Calculated properties

We ran r2SCAN+rVV10 on Ta(NMe2)5 adsorbed on hydroxylated monoclinic HfO2(001), with 7.6 bridging OH per nm² (adsorbed without dissociation, 0.95/nm²) and found that its substrate deformation energy E_def,sub is 0.03 eV, its energy cost of distorting the adsorbate from its free geometry to its adsorbed geometry is 0.13 eV, its interaction energy between the distorted adsorbate and distorted surface is -1.33 eV and its nonlocal vdW term of the adsorption energy is -0.93 eV.

We ran ωB97X-D3(BJ) on the gas-phase proton-transfer reaction GeCl4 + (CH3)2NNH2 → GeCl3NHN(CH3)2 + HCl and found that its 298 K reaction entropy at 1 bar is -10.6 J/(mol K) and its zero-point energy correction to the reaction enthalpy is -13.1 kJ mol⁻¹.

When gaseous Ti(NMe2)3(OSiH3) (name: tris(dimethylamido)(siloxo)titanium) is calculated with ωB97M-V//ωB97X-D3(BJ) (remark: not checked against measurements), the vertical IP is 7.95 eV, the first adiabatic ionization energy is 7.06 eV, the AEA is 0.65 eV and the anion VDE is 1.37 eV.

We ran r2SCAN+rVV10//rev-vdW-DF2 on the surface reaction CH3CH(CH3)CH(CH3)CH3_ads → CH3CH(CH3)C(CH3)CH3_ads + H_ads on RuAl(110), Al/Ru termination (remark: not checked against measurements; the slab's lower magnetic state isn't used) and found that its energy change of the surface reaction, each species adsorbed on its own is 0.04 eV.

We ran DFT-PBEsol on a 3-atom Ti cluster on Ag(111) (lowest form found, unreacted with the surface) (remark: the same calculation in r2SCAN+rVV10 missed its lab check) and found that its energy gain per atom on clustering of isolated adatoms (positive if clustering is favorable) is 1.07 eV, its reaction energy for cluster(N) → cluster(N−1) + isolated adatom, all adsorbed is 1.72 eV, its E_form per atom (vs. bulk metal) is 1.66 eV and its average binding energy per atom of the supported cluster, free-atom reference (positive = bound) is 4.16 eV.

When 2H-MoSe2 (P63/mmc) containing 2.0×10²¹ cm⁻³ substitutional Cl_Se defects (6.25% of Se sites) (bulk, supercell with neutral dopants, fixed undoped r2SCAN+rVV10 lattice, Wyckoff site symmetry 3m, spin-orbit coupling omitted) is calculated with HSE06 on r2SCAN+rVV10 geometries (remark: not checked against measurements), the calculated intrinsic band gap of the host material is 1.388 eV.

We ran DD-PBE0 on HSE06 geometries on Sc on Al's site next to a vacancy of N in wurtzite AlN (P63mc) (charge -2, spin 1/2, about C1 symmetry, nucleus: Sc with 3 N at 2.13 to 2.18 Å, part of the defect and with the most spin) and found that its site spin magnetisation (Voronoi-cell integration) is 0.356 electrons.

We ran DFT-r2SCAN on Sc diffusion in bulk hcp Ru (remark: this method missed its lab check) and found that its Em of the substitutional Sc–Ru vacancy pair is 2.33 eV.